First-principles data

AlAsS2 (space group P2/c), at p = 6 GPa
functional: DFT-r2SCAN
density of states within about 0.2 eV of the Fermi energy: 0.147 states/eV per atom

MgTi3Ru4 (space group R-3m), (0001)-plane biaxial strain: -1%
functional: DFT-HSE06
density of states within about 0.2 eV of the Fermi energy: 0.522 states/eV per atom
E_strained − E_unstrained: 3.290 meV atom⁻¹
average in-plane normal stress (+ tensile, − compressive): -3.140 GPa

VPtSe2Te2 (space group P-6m2)
functional: r²SCAN+rVV10
density of states within about 0.2 eV of the Fermi energy: 0.606 states/eV per atom
spin polarisation of the electronic states near the Fermi level: 39.85 %
largest local spin magnetic moment μ_spin: 1.402 μB

Pt6ZnSb (space group P4/mmm), biaxially strained by +2.4% in the (001) plane, cell otherwise fixed
functional: DFT-r2SCAN
density of states within about 0.2 eV of the Fermi energy: 0.566 states/eV per atom
E_strained − E_unstrained: 25.55 meV atom⁻¹
average in-plane normal stress (+ tensile, − compressive): 10.12 GPa

PdTe5 (space group C2/m)
functional: WC
density of states within about 0.2 eV of the Fermi energy: 0.189 states/eV per atom

Y2WMoSi2C (space group Cm), uniaxial [001] strain of +1%
functional: SCAN
density of states within about 0.2 eV of the Fermi energy: 0.240 states/eV per atom

WCuAl (space group Imma)
functional: r²SCAN+rVV10
density of states within about 0.2 eV of the Fermi energy: 0.294 states/eV per atom

ZrIrPb (space group P-62m)
functional: DFT-PBEsol
density of states within about 0.2 eV of the Fermi energy: 0.218 states/eV per atom
VRH shear modulus G: 53.92 GPa
isotropic Young's modulus in the Voigt–Reuss–Hill (VRH) scheme: 145.6 GPa
elastic modulus C11: 242.1 GPa
elastic modulus C12: 150.3 GPa
elastic modulus C13: 126.2 GPa

SmNiO3 (space group Pm-3m), input structure in space group P4/mmm
functional: rVV10+U+SOC
density of states within about 0.2 eV of the Fermi energy: 0.108 states/eV per atom
largest local spin magnetic moment μ_spin: 4.864 μB
largest absolute orbital contribution to an atom's magnetic moment: 1.458 μB

LuScMn4C4 (space group F222), (001)-plane biaxial strain: +2.4%
functional: MVS
density of states within about 0.2 eV of the Fermi energy: 0.777 states/eV per atom

W2Ta2C3 (space group C2/m)
functional: HSE03
density of states within about 0.2 eV of the Fermi energy: 0.269 states/eV per atom

WRh2Al3 (space group P4/mmm)
functional: LAK
density of states within about 0.2 eV of the Fermi energy: 0.485 states/eV per atom